Formula	Space group	System	Theory	Remark	Result
amorphous InZnO_x (In/Zn = 1/5)	-	In atom (neighbours O at 2.09, 2.10, 2.13, 2.15 and 2.32 Å; nearest metal Zn at 2.90 Å; 4.39 Å from the defect) at interstitial H (charge 0; as H on metal; nearest metals Zn at 1.7 Å, Zn at 2.2 Å, Zn at 2.6 Å, In at 2.6 Å and Zn at 2.6 Å)	DFT-r2SCAN	a learned potential made the glass; this form is never the stable one in HSE06	net s spin on the atom (in its PAW sphere) 0.002 electrons; net p spin on the atom (in its PAW sphere) 0.003 electrons; net d spin on the atom (in its PAW sphere) 0.001 electrons
dissociative electron capture by gaseous ReO₃F to give ReO₂F⁻ and atomic oxygen	-	-	ωB97M-V//ωB97X-D3(BJ)	not checked against measurements	thermochemical threshold energy at 0 K 3.41 eV
Si(100)-(2×1):H with one H on each dimer atom	-	etch step (*Si)SiF3 + HF(g) + H2O(g) → *SiH + H2O(g) + SiF4(g) (HF breaking the last Si-Si back bond, with H2O as the proton's relay; once the site has reacted with 2 HF), periodic surface cell, 1.18 nm² in area	rev-vdW-DF2//r2SCAN+rVV10	r2SCAN+rVV10 missed its lab check on barriers	activation barrier (from the adsorbed state) 1.37 eV; transition-state energy (relative to the separated reactants) 0.63 eV; reverse barrier (from the adsorbed products) 2.43 eV
W₂N	I4₁/amd	migration of the Cu interstitial	PBEsol on r2SCAN geometries	not checked against measurements; the host's order may not be its lowest	migration barrier (within the (001) plane) 2.46 eV; migration barrier (in all three dimensions) 2.46 eV; solution energy at the highest saddle (against bulk Cu) 6.54 eV; energy of the true interstitial above the lowest form, where it takes a host atom's site 0.00 eV; migration barrier as a true interstitial, never resting on a host atom's site 2.46 eV
Mo	Im3̄m	Bi_Mo at the (112) CTB	RPBE on r2SCAN geometries	not checked against measurements	segregation energy (on the site nearest the fault plane, negative if bound) -0.392 eV
C	Fd3̄m	under [111] uniaxial compressive stress	DFT-PBEsol	-	true compressive stress (at 24% compressive strain) 479.4 GPa; true compressive stress (at 26% compressive strain) 519.8 GPa; true compressive stress (at 26.7% compressive strain) 520.4 GPa; true compressive stress (at 27.3% compressive strain) 520.2 GPa; true compressive stress (at 28% compressive strain) 509.1 GPa; true compressive stress (at 28.5% compressive strain) 502.0 GPa
bare Cu(111)	-	reaction RuO4 → RuO3* + O*, 0.88 nm² cell, gas at 10 Pa	transition-state theory on optB88-vdW//r2SCAN+rVV10	r2SCAN+rVV10 missed its lab check on sticking probabilities; a higher saddle may lie on the way; the product can fall back, so it assumes a further step that takes 1 s	log10 of the net rate per site in s⁻¹, ignoring competing reactions (150 °C) -4.2; log10 of the net rate per site in s⁻¹, ignoring competing reactions (250 °C) -3.3; log10 of the net rate per site in s⁻¹, ignoring competing reactions (350 °C) -2.7; log10 of the net rate per site in s⁻¹, ignoring competing reactions (450 °C) -2.2
bare a-InGaZnO₄ surface	-	surface Zn atom (bonded to 3 O, and to N of the adsorbate; 1.6 Å below the adsorbate-free surface's top heavy atom; one of 2 alike) beside intact adsorbed N2H4, θ = 0.86 nm⁻²	HSE06 ΔSCF on r2SCAN+rVV10 geometries	its lab check passed, but had no case like this; one small patch, and a learned potential made the glass; its calibration, in a metal, may not carry over	core-level Zn 2p3/2 binding energy (from the vacuum level of the adsorbate-free surface, calibrated to one measured line) 1027.71 eV
amorphous InGaZnO_x (In/Ga/Zn molar ratio 2/1/1)	-	O atom (neighbours Ga at 1.82 Å (which has 4 O), Zn at 1.99 Å (4 O), In at 2.09 Å (5 O); 2.85 Å from the defect) at an O vacancy (charge +2; the missing O was bonded to 2 In and 1 Ga; nearest metals In at 2.2 Å, Ga at 2.9 Å, Zn at 3.2 Å, In at 3.4 Å and Ga at 3.8 Å)	DFT-r2SCAN	such values missed their lab check; a learned potential made the glass	quadrupole coupling C_Q of ¹⁷O 5.74 MHz; field-gradient asymmetry η 0.22
Hf₀.₅Zr₀.₅O₂/SiO₂ (IL)/Si(001)	-	mean line of the regular O atoms inside the amorphous SiO2 on the channel's lower face in a stack	HSE06 ΔSCF	one small model of the interface; includes this model's interface dipole	core-level O 1s binding energy (from the valence band maximum of Si, calibrated to one measured line) 531.97 eV
bare Ta(110) surface	-	surface Ta atom (bonded to H and 10 Ta, and to S of the adsorbate; 0.1 Å above the adsorbate-free surface's top heavy atom) beside reacted EtSH (split into C2H5S (on Ta) and H (on Ta)), θ = 0.81 nm⁻²	PBEsol ΔSCF on r2SCAN+rVV10 geometries	its lab check passed, but had no case like this; other products may be lower	core-level Ta 4f7/2 binding energy (from the Fermi level, calibrated to one measured line) 22.18 eV; core-level Ta 4f7/2 binding-energy shift (relative to the substrate's own line) 0.61 eV
oxidative-addition intermediate in the homogeneous gas reaction between RhCl(CO) and Si₂H₆ that produces Rh(SiH₃)₂Cl(CO)	-	on the triplet surface, with both reactant-side and product-side bonds	PBE0-D3(BJ)//ωB97X-D3(BJ)	not checked against measurements	enthalpy at 298 K relative to the separated reactants -87.2 kJ/mol
Al–Cs pair (neutral atoms, isolated)	-	ΔE = E_pair − ΣE_atom, lowest electronic state identified	scalar-relativistic PBE0	not checked against measurements	interaction energy (0.25 Å apart) 7564.4 eV; interaction energy (0.3 Å apart) 5043.5 eV; interaction energy (0.35 Å apart) 3476.7 eV; interaction energy (0.4 Å apart) 2448.1 eV; interaction energy (0.45 Å apart) 1775.8 eV; interaction energy (0.5 Å apart) 1325.4 eV
amorphous HfO2 with 6.7 F per nm²	-	etch step *HfF4 + *O + HF(g) + H2O(g) → *HfF4-F + *O-H + H2O(g) (HF splitting its H-F bond over HfF4 and O, with H2O as the proton's relay), at a site where one Hf atom starts bonded to O at 1.96, O at 2.03, O at 2.03, F at 2.16, F at 2.18, F at 2.25, F at 2.43 Å, 1.19 nm² cell	r2SCAN+rVV10	not checked against measurements; one patch of a glass that a learned potential made; one site of one small amorphous model; the surface is metastable, as it has a lower form	co-adsorption energy of both molecules before reaction (negative if bound) -2.09 eV
bare Ru(0001)	-	tetrakis(dimethylamido)hafnium adsorbed on a full inhibitor layer of chlorotrimethylsilane (bound by SiMe3Cl → SiC3H8Cl* + ½ H2; 1.9 per nm²), less one molecule per cell,, 1.57 nm² cell	r2SCAN+rVV10	not checked against measurements; includes a rearrangement of the surface; the inhibitors move aside, over an unknown barrier; the reference layer relaxed to a lower form	molecular adsorption energy (negative if bound) -2.47 eV
SiGe (F-43m) with B replacing 3.7% of the Ge atoms (8.7×10²⁰ cm⁻³)	-	ordered alloy, neutral dopants in a periodic supercell, undoped r2SCAN lattice parameters, without SOC	LAK on r2SCAN geometries	the same calculation in HSE06 missed its lab check	computed change in the band gap (undoped host with as many holes in jellium) 0.018 eV; optical effective mass (undoped host with as many holes in jellium) 0.343 m_e; unscreened plasma energy (undoped host with as many holes in jellium) 1.87 eV
etch reaction of SiH(SiH₃)₂-SiH₃ with NH₄⁺/F⁻ (silicon cluster model, Si-Si bond breaking, aqueous)	-	3 additional explicit water molecules, 1 M preassociated etchant, associative pathway	B3LYP-D4/C-PCM	this method missed its lab check	Gibbs energy rise at 25 °C (between the two points that set ωB97M-V's barrier) 146.2 kJ/mol
amorphous MgAl2O4	-	reaction Mg-O + H2O → Mg-OH + H-O of one molecule with one Mg-O bond, at one 2.08 Å bond picked as typical, with the attacked Mg bonded to 5 O, and the leaving O to 1 Al and 3 Mg at angles of 89°, 109° and 128° to the bond	transition-state theory on r2SCAN+rVV10	not checked against measurements; a learned potential made the glass; other bonds change too; may be several orders of magnitude too high; the search is unsure in glasses with a metal; includes the molecule's move from another atom, where it may react more easily; no tunnelling or back reaction	log10 of the rate constant in s⁻¹ (once the molecule is beside the bond, 25 °C) 0.5
Cl/Si₀.₅Ge₀.₅(100)-(2×1) with two Cl per dimer, one on each atom	-	surface Cl atom (bonded to Ge; 0.1 Å below the surface's top heavy atom; one of 4 alike)	r2SCAN ΔSCF on r2SCAN+rVV10 geometries	one random arrangement of the alloy	core-level Cl 2p3/2 binding energy (from the vacuum level, calibrated to one measured line) 204.16 eV
wurtzite AlN	-	O–vacancy complex (ON–VN), lowest-energy state along the hop path	DFT-PBEsol	the pair may not be bound; a rival form or path lies close; not checked against measurements	lowest principal value of the elastic dipole (positive if it expands the crystal) (charge +2, Fermi level at the valence band top) -7.3 eV; middle principal value of the elastic dipole (positive if it expands the crystal) (charge +2, Fermi level at the valence band top) -7.0 eV; highest principal value of the elastic dipole (positive if it expands the crystal) (charge +2, Fermi level at the valence band top) 9.8 eV
formation of Al(N(CH₃)₂)* and H* from AlH(N(CH₃)₂)* on the CoAl(110) surface terminated by Al and Co atoms	-	-	RPBE//rev-vdW-DF2	this method puts whole depositions too far uphill	reaction energy (each species adsorbed separately) -0.12 eV
α-Al₂O₃	R3̄c	H at an interstitial site (Hᵢ)	r2SCAN with HSE06 band edges	-	highest stable charge 1 e; lowest stable charge -1 e
gas-phase reaction Ru(CO)4(py) → Ru(CO)3(py) + CO	-	py: pyridine	a collision-limit estimate on r2SCAN-D4//PBE0-D3(BJ)	not checked against measurements	log10 of an upper bound on the high-pressure rate constant in s⁻¹ (200 °C) 3.6; log10 of an upper bound on the high-pressure rate constant in s⁻¹ (300 °C) 6.1; log10 of an upper bound on the high-pressure rate constant in s⁻¹ (400 °C) 7.8
electrochemical reduction of [Sn(OH)₃(H₂O)₃]⁺(aq) by 2 e⁻ to give [Sn(OH)₃]⁻(aq) with loss of 3 H₂O	-	-	r2SCAN-D4/SMD//B3LYP-D4 with no outer waters and a literature proton hydration energy	the same calculation in ωB97M-V/SMD missed its lab check; the method's mean absolute error on like measurements is 0.26 V	standard reduction potential vs SHE -0.03 V
unsupported 4-cation-layer (111) slab cleaved from ferroelectric o-ZrO₂ (Pca21)	-	polar direction c, 46 Å² surface cell with 1 F⁻ attached to the positive face and 1 O exchanged for F on the negative face	r2SCAN+rVV10	not checked against measurements	surface energy (mean of both faces, relative to the crystal and free HF and H2O at 0 K) 0.99 J/m2; energy relative to the bulk monoclinic (P21/c) phase and free HF and H2O at 0 K 390.1 meV per cation; energy of the crystal that it was cut from relative to the bulk monoclinic (P21/c) phase 34.8 meV per cation; energy change from the bare film (per pair of charges put on the faces, taking up HF and giving off H2O, negative if favorable) -3.204 eV; vacuum level at the polarization's positive face minus that at its negative face 0.30 eV; change in ionisation energy from the bare film (from the bulk band edge, mean of both faces) -0.04 eV
C₂H₆_ad → 2 CH₃_ad on Al/Sc-terminated Al₃Sc(111)	-	-	optB88-vdW//rev-vdW-DF2	not checked against measurements	reaction energy (each species adsorbed separately) 0.15 eV
B–Sr pair (neutral atoms, isolated)	-	ΔE = E_pair − ΣE_atom, lowest electronic state identified	scalar-relativistic ωB97M-V	not checked against measurements	interaction energy (0.9 Å apart) 68.75 eV; interaction energy (1 Å apart) 43.94 eV; interaction energy (1.1 Å apart) 28.38 eV; interaction energy (1.2 Å apart) 18.73 eV; interaction energy (1.3 Å apart) 12.74 eV; interaction energy (1.4 Å apart) 8.935 eV
a-HfO₂ on a-In₂O₃	-	model's 3 Hf atoms bonded to eight O in the amorphous HfO2 in a stack	PBEsol on HSE06 geometries	atoms' shifts narrowly missed their lab check; one small model of the interface; the frozen core made Hf's shifts 21% too large in test molecules	mean initial-state Hf 4f binding-energy shift (relative to the mean line inside the amorphous HfO2) -0.04 eV; lowest initial-state Hf 4f binding-energy shift (relative to the mean line inside the amorphous HfO2) -0.36 eV; highest initial-state Hf 4f binding-energy shift (relative to the mean line inside the amorphous HfO2) 0.18 eV
β-Si3N4(0001) with 6.0 NH2 and 6.0 NH per nm²	-	band of the antisymmetric N-H stretch of weakly hydrogen-bonded NH2 bonded to Si (2 modes per cell) at the reacting site after the step N-H* + Hf(MeCp)2Me(OMe) → N-Hf(MeCp)2(OMe)* + CH4, 1.5 nm² cell	r2SCAN+rVV10	such values missed their lab check in r2SCAN+rVV10; the product may have lower forms	harmonic wavenumber (intensity-weighted mean) 3594 cm-1; harmonic wavenumber with D in place of H 2649 cm-1
the gas-phase dissociation Rh(hfac)(C2H4)⁺ → Rh(hfac) + C2H4⁺	-	hfac: hexafluoroacetylacetonato	ωB97M-V//ωB97X-D3(BJ)	not checked against measurements; a ground state's spin is unsure	dissociation energy at 0 K 4.01 eV
O vacancy in a stack of orthorhombic Hf0.5Zr0.5O2 between TiN(111) electrodes	-	N = 6.3×10¹³ cm⁻², 1.1 Å from the electrode's outermost plane at interface 1, site with 3 Ti and 1 Zr bonds	DFT-PBEsol	one site in one model; not checked against measurements	formation energy at the electrode's Fermi level (against O2 molecules) 5.48 eV; scavenging energy to move this site's O into the electrode (negative if favourable) (between the electrode's inner atoms) 6.58 eV; scavenging energy to move this site's O into the electrode (negative if favourable) (in a vacancy of N that the electrode already has) 0.94 eV; energy to move this site's O to the nearer interface (negative if favourable) -0.02 eV
gas-phase dissociation MoO(OMe)⁻ → MoO⁻ + OCH3	-	-	ωB97M-V//ωB97X-D3(BJ)	not checked against measurements; a ground state's spin is unsure	dissociation energy at 0 K 4.32 eV